| formula | system | method | remark | result |
|---|---|---|---|---|
| unsupported 4-cation-layer (001) slab cleaved from ferroelectric o-Hf0.5Zr0.5O2 (Pca21) | polar axis c, Hf and Zr in alternate planes, 1×2 cell, with 1 × (O²⁻ added on the positive face and O²⁻ taken off on the negative face) per 53 Å² cell | r²SCAN+rVV10 | not checked against measurements; it may have no barrier to the lower form; only metastable; the k-mesh can miss a band edge | ionization energy I at the face with positive polarization charge 7.05 eV; electron affinity (EA) on the face with positive polarisation charge 3.57 eV; electron affinity of the negative polar surface 3.84 eV |
| substrate-free HfO2 film 8 cation layers thick, cut parallel to the (112) plane of the tetragonal P42/nmc crystal | indexed on a 3.6 × 3.6 × 5.2 Å cell, with 1 × (O added as a peroxide) on each face per 36 Å² cell | HSE06 on r²SCAN+rVV10 geometries | not checked against measurements; the k-mesh can miss a band edge | average ionization potential of the two surfaces 7.67 eV; depth of the conduction band minimum below the vacuum level, averaged over both faces 2.18 eV; calculated energy gap (counting any surface states) 5.49 eV |